Calculated properties

formula, symmetry, method, remark, energy of mixing from PdCu and PtCu in the Pm-3m structure [meV/atom]
PdPt3Cu4, Im-3m, LDA, doubtful: it includes the strain energy of another functional's geometry, -8.246